Simulation summary

Task: estimate the DFT-PBE result for RbNiBr3 [P63/mmc] (on the lattice of RbNiCl3).
Answer: mean nearest-neighbor separation 2.726 angstrom and ⟨dNN⟩ (Br site, 2-fold coordination) 2.519 angstrom